Formula, Symmetry, System, Theory, Remark, Result, experiment
CeYCu4Si2Ge2, "P4mm, No. 99", 1 + 1 superlattice, DFT-PBE, -, formation energy per atom -0.54 eV atom⁻¹, -
Mg2ZnCdHg2Te6, "Pmn21, No. 31", 2 + 2 superlattice, DFT-PBEsol, -, volume 33.0 Å3/atom, -
SnPbSi2CGe3, Pm, 2 + 2 superlattice, DFT-r2SCAN, doubtful, electronic density of states near the Fermi level (within about 0.4 eV) 0.184 states/eV per atom, -
FeMnB2, "Pmc21, No. 26", -, SevenNet-0 (machine-learned potential), -, volume 8.2 Å3/atom, -
In2Te3, -, ultrathin sheet, PBE+D3(BJ), -, work function Φ 5.30 eV, -
AgCuIn2Se2S2, "C2, No. 5", 1 + 1 superlattice, PET-OMat-S (machine-learned potential), -, Voigt–Reuss–Hill shear modulus 18.10 GPa; VRH Young's modulus 48.76 GPa; highest phonon frequency at q = 0 for the cell used in the calculation 281.3 1/cm; Hill-averaged Poisson ratio 0.347; polycrystalline longitudinal sound velocity 3.875 km s⁻¹; transverse wave speed cT in a polycrystalline solid 1.877 km s⁻¹, -
Sn2CSi, "P-4m2, No. 115", -, DFT (LDA), -, theoretical bandgap energy 0.00 eV, -
GeSSe, -, ultrathin sheet, PET-OMat-S+D3(BJ) (machine-learned potential), -, formation energy per atom -0.16 eV atom⁻¹, -
SrMgZnN2, "P2/m, No. 10", 1 + 1 superlattice, DFT-PBE, -, average electron effective mass 0.14 m_e, -
WSeTe, -, "ultrathin sheet, two layers, parallel, Te over a hollow", HSE06@PBE, -, "theoretical direct gap Eg,dir 1.614 eV", -
Ge2P2Te, -, "ultrathin sheet, two layers, parallel, P over Ge", r2SCAN+D3(BJ), -, theoretical bandgap energy 0.00 eV, -
diamond cubic Si, -, -, DFT-HSE06, -, theoretical bandgap energy 1.18 eV, "band gap 1.09 eV (300 K, thermal gap)"
HfMoN2, "P-6m2, No. 187", -, DFT-PBE, -, electronic density of states near the Fermi level (within about 0.4 eV) 0.571 states/eV per atom, -
Sb2SeTe2, -, "ultrathin sheet, two layers, turned 180°, Se over Sb", DFT (LDA), doubtful, electron affinity χ 4.39 eV, -
Fe2Ni2Co, "P4/m, No. 83", 1 + 1 superlattice, DFT-PBEsol, "doubtful: the average over energy may be far from the value at the Fermi level itself, and can even change the other way", electronic density of states near the Fermi level (within about 0.4 eV) 0.929 states/eV per atom; spin polarization around the Fermi energy -38.25 %, -
Ti2PdPtGeSi, "Pmm2, No. 25", 1 + 1 superlattice, revTPSS, -, formation energy per atom -0.74 eV atom⁻¹, -